Computed values

crystal	symmetry	functional	DMC correction to the cohesive energy [eV/atom]
NaBaAs	P-62m	diffusion Monte Carlo on cohesion (with LDA's fixed nodes, against r2SCAN)	-0.02
Ca3Al3N5	P-1	diffusion Monte Carlo on cohesion (with LDA's fixed nodes, against r2SCAN)	-0.06
NaC2H3N4·2H2O	P-1	diffusion Monte Carlo on cohesion (with LDA's fixed nodes, against r2SCAN+rVV10)	-0.04
Ca3MgO4	Cmmm	diffusion Monte Carlo on cohesion (with LDA's fixed nodes, against r2SCAN)	-0.11
BaSiN2	Cmce	diffusion Monte Carlo on cohesion (with LDA's fixed nodes, against r2SCAN)	-0.01
ilmenite-type potassium metaantimonate	-	diffusion Monte Carlo on cohesion (with LDA's fixed nodes, against r2SCAN+rVV10)	-0.06
arsenenic acid	P21/c	diffusion Monte Carlo on cohesion (with LDA's fixed nodes, against r2SCAN+rVV10)	-0.01
Zn2PN3	Cmc21	diffusion Monte Carlo on cohesion (with LDA's fixed nodes, against r2SCAN)	-0.05